DFT results

Crystal, Functional, Remark, Reaction energy with each species adsorbed separately [eV]
the reaction MoOBr3* → MoOBr2* + Br* on Si-terminated hexagonal MoSi2(10-11), optB88-vdW//rev-vdW-DF2, this method puts whole depositions too far uphill; the surface itself rearranges, -0.88